DFT results

PET-OMat-S (machine-learned potential) predicts that a copper-for-silver substitution (Cu(Ag)) in InAg (P6̄m2, no. 187) (substituted fraction x = 1/18) has a substitution energy E_sub of 0.31 eV.

rVV10 predicts that a bismuth-for-antimony substitution (Bi(Sb)) (site 2 of 2) in trigonal GST-147 (substituted fraction x = 1/16) has a substitution energy E_sub of -0.24 eV.

PBE predicts that a strontium-for-barium substitution (Sr(Ba)) in cubic barium stannate (substituted fraction x = 1/8) has a substitution energy E_sub of 0.06 eV.

LDA predicts that an aluminum-for-gallium substitution (Al(Ga)) in chalcopyrite silver gallium telluride (substituted fraction x = 1/8) (remark: doubtful: it includes the strain energy of another functional's geometry) has a substitution energy E_sub of -0.37 eV.

MACE-MPA-0 (machine-learned potential) gives a cadmium-for-magnesium substitution (Cd(Mg)) (next to 3 S and 1 Se) in Mg₂SSe (R3m, no. 160) (substituted fraction x = 1/14) a substitution energy E_sub of 1.42 eV.

r²SCAN+D3(BJ)-ATM predicts that C substituting for N (site 4 of 6) in In2GaAl3N6 (P3m1) (1 in 18) (remark: doubtful: it includes the strain energy of another functional's geometry) has a substitution energy E_sub of 4.57 eV.

LDA predicts that nitrogen on a lattice site (N(C)) in C (carbon) (Fmmm, no. 69) (substituted fraction x = 1/48) (remark: doubtful: it includes the strain energy of another functional's geometry) has a substitution energy E_sub of -0.02 eV.

PBE gives a zinc-for-iron substitution (Zn(Fe)) in NiCoFe (I4mm, no. 107) (substituted fraction x = 1/9) a substitution energy E_sub of -0.10 eV.

PBEsol gives a gallium-for-manganese substitution (Ga(Mn)) in L12 MnNi₃ (Pm3̄m, no. 221) (substituted fraction x = 1/8) a substitution energy E_sub of -0.97 eV.

vdW-DF predicts that an indium-for-aluminum substitution (In(Al)) (site 4 of 5) in Al₅GaAs₆ (P3m1, no. 156) (substituted fraction x = 1/15) (remark: doubtful: it includes the strain energy of another functional's geometry) has a substitution energy E_sub of 0.88 eV.

PBE+D3(BJ) predicts that a bismuth-for-selenium substitution (Bi(Se)) in Zr₂HfS₅Se (P3m1, no. 156) (substituted fraction x = 1/4) has a substitution energy E_sub of 2.24 eV.

rVV10 predicts that a niobium-for-tungsten substitution (Nb(W)) in 2H-tungsten disulfide (P6₃/mmc, no. 194) (substituted fraction x = 1/8) has a substitution energy E_sub of -0.81 eV.

MACE-MPA-0 (machine-learned potential) gives a silicon-for-arsenic substitution (Si(As)) in Cu2Sb-type dimanganese arsenide (substituted fraction x = 1/8) a substitution energy E_sub of -0.27 eV.

SevenNet-0 (machine-learned potential) predicts that a fluorine-for-oxygen substitution (F(O)) (next to 2 Hf and 1 Ti) in HfTiO₄ (hafnium titanate) (I4̄m2, no. 119) (substituted fraction x = 1/20) has a substitution energy E_sub of -0.07 eV.

PBE gives Cl substituting for S in ZrOS (P213) (1 in 8) a substitution energy E_sub of 0.69 eV.

r²SCAN+rVV10 predicts that an antimony-for-arsenic substitution (Sb(As)) (site 1 of 2) in Al₅P₃As₂ (R3m, no. 160) (substituted fraction x = 1/6) (remark: doubtful: it includes the strain energy of another functional's geometry) has a substitution energy E_sub of 1.20 eV.